Calculations on the calcium scandium oxide Ca2Sc3O6 [No. 12] with HSE06 yield an energy of formation of -3.28 eV per atom.

With PBEsol, we obtain for the hafnium nickel arsenide HfNi6As [No. 123] an energy of formation of -0.38 eV per atom.

Calculations on Pt3AuPd2Cu6 intermetallic [No. 107] (+3% biaxial (100) strain at constant perpendicular cell length) with r2SCAN yield a mean distance to the nearest neighbour of 2.654 Å, a shortest distance from Cu to its first shell of neighbours of 2.640 Å and a longest distance from Cu to its first shell of neighbours of 2.847 Å.

Calculations on Sc2GeTe4 [No. 119] with HSE06 yield a calculated smallest direct gap of 0.863 eV.

With r2SCAN, we obtain for SnSi8C [No. 160] a lattice constant a of 3.788 Å, a lattice constant c of 46.89 Å, a density of 3.038 g/cm³, a mean distance to the nearest neighbour of 2.248 Å, a shortest distance from Si to its first shell of neighbours of 1.885 Å and a longest distance from Si to its first shell of neighbours of 2.574 Å.

With SCAN+rVV10, we obtain for the zirconium tungsten carbide ZrW2C2 [No. 71] a density of states within about 0.2 eV of the Fermi level of 0.448 states/eV per atom.

With r2SCAN, we obtain for AuYO2 [R-3m] (remark: doubtful) a mean electron mass of 0.40 electron masses.

Calculations on the zirconium palladium platinum silicide ZrPd2PtSi4 [No. 6] (in the unit cell of ZrPd2NiSi4) with OFR2 yield a density of states within about 0.2 eV of the Fermi level of 0.372 states/eV per atom.

With r2SCAN, we obtain for ReNiSn intermetallic [No. 129] (remark: doubtful) a density of states within about 0.4 eV of the Fermi level of 0.697 states/eV per atom and an energy relative to the F-43m order of 16.73 meV/atom.

Calculations on TaNb2Co2Al7 intermetallic [No. 8] with r2SCAN yield an energy of formation of -0.23 eV per atom.

Calculations on the lithium niobium fluoride LiNbF6 [No. 148] with SevenNet-l3i5 (machine-learned potential) (remark: doubtful) yield an elastic constant C44 of 21.34 GPa, a Poisson's ratio (Hill average) of 0.230, a longitudinal speed of sound in a polycrystal of 4.296 km/s, a transverse speed of sound in a polycrystal of 2.545 km/s and an elastic Debye temperature of 333.6 K.

Calculations on BaSrYFeO6 [No. 216] with MACE-MPA-0 (machine-learned potential) (remark: without LO-TO splitting) yield a top optical phonon of 598 cm⁻¹.

With mBEEF, we obtain for Nb2Co3Cu intermetallic [No. 166] (remark: doubtful: a missing or small moment may come from starting with too little spin, or none) an energy of formation of 0.01 eV per atom.

With PBEsol+DMFT, we obtain for NiCuAsO [No. 129] a largest lasting moment of a d shell in the paramagnet of 0.458 μB, a largest instantaneous moment of a d shell of 1.034 μB and a mass enhancement of the quasiparticles of 2.264.

Calculations on ordered Hf0.5Zr0.5W2MoC3 [No. 6] with r2SCAN yield a mean distance from the W site to its 3 nearest neighbours of 2.131 Å.

Calculations on the calcium cobalt oxide Ca3CoO [No. 221] (120-degree spiral spin configuration) with HISS (remark: doubtful) yield an energy relative to the parallel start of 35.91 meV per Co atom.

Calculations on Ti4IrCo intermetallic [No. 123] with PBEsol yield a volume of 14.3 Å³ per atom.

Calculations on ordered ScSb0.5As0.5 [No. 166] with PBEsol yield a bulk modulus of 82 GPa.

Calculations on Nb8CuNi3Al12 intermetallic [No. 166] with vdW-DF-cx yield a density of states within about 0.4 eV of the Fermi level of 0.577 states/eV per atom.

With GFN1-xTB (tight binding), we obtain for the tungsten molybdenum rhenium selenide W2MoReSe8 [No. 44] (+3% isotropic strain within the (010) plane) (remark: doubtful: it relaxed to a cell whose proportions differ from the given one's by over 8%) a density of states within about 0.4 eV of the Fermi level of 0.250 states/eV per atom, an energy relative to the unstrained cell of 14.86 meV/atom and a mean in-plane stress, positive in tension of 4.202 GPa.

Calculations on ordered HfS1.5Te0.5 [No. 156] with r2SCAN+rVV10 yield a density of states within about 0.2 eV of the Fermi level of 0.203 states/eV per atom.

Calculations on VRuFe2 intermetallic [No. 123] with MS1 (remark: doubtful) yield a volume of 12.1 Å³ per atom.

With PET-OMat-S (machine-learned potential), we obtain for Hf15Ru intermetallic [No. 221] (remark: without LO-TO splitting) a top optical phonon of 147 cm⁻¹.

With mBJ, we obtain for Zr2N2Te [No. 71] (+3% isotropic strain within the (001) plane) a calculated band gap of 0.45 eV.

With HLE17, we obtain for the barium tin sulfide BaSnS3 [No. 63] (remark: doubtful: the gap is so narrow that the bands may be inverted) a hole mass (harmonic mean over directions) of 0.679 m_e.

Calculations on WC-type NbN [P-6m2] with HSE06 yield a density of states within about 0.2 eV of the Fermi level of 0.027 states/eV per atom.

Calculations on the lead niobium oxide Pb3Nb2O8 [No. 166] with PBEsol0 yield a calculated smallest direct gap of 5.005 eV.

Calculations on C20H18 [No. 5] (+1.2% isotropic strain within the (001) plane) with r2SCAN+D3(BJ) yield a hole mass (harmonic mean over directions) of 3.071 m_e, an energy relative to the unstrained cell of 0.040 meV/atom and a mean in-plane stress, positive in tension of 0.100 GPa.

With PBEsol, we obtain for BeTiIrAl intermetallic [No. 216] (remark: doubtful) a mean electronic relative permittivity of 24.11 and a long-wavelength refractive index (mean over directions) of 4.910.

Calculations on Ce2Li2O2TeS [Imma] with r2SCAN+SOC yield a largest spin moment on one atom of 0.928 μB and a largest orbital moment on one atom, in size of 0.209 μB.

With r2SCAN, we obtain for SrSi4O9 [No. 188] a bulk modulus of 146 GPa.

With r2SCAN, we obtain for Ga3Al3N5P [No. 25] (ε_[010] = -1.5%, uniaxial) a lattice constant a of 3.265 Å, a lattice constant b of 3.226 Å, a lattice constant c of 13.78 Å, a density of 4.475 g/cm³, a mean distance to the nearest neighbour of 1.959 Å and a shortest distance from Ga to its first shell of neighbours of 1.964 Å.